We ran transition-state theory on r2SCAN+rVV10 with PBEsol's prefactor on Co/V(110), single adatom at a close-packed step (remark: this method missed its lab check on barriers; the adatom is metastable, as it's lower once it enters or rearranges the surface; the program warned about an electronic state; functionals disagree on its spin; the prefactor is assumed, and may be tenfold off) and found that its rate per path of descending the step by exchange (25 °C) is 3.1e+06 s⁻¹, its rate per path of descending the step by exchange (100 °C) is 4.7e+07 s⁻¹, its rate per path of descending the step by exchange (250 °C) is 1e+09 s⁻¹ and its rate per path of descending the step by exchange (400 °C) is 5.8e+09 s⁻¹.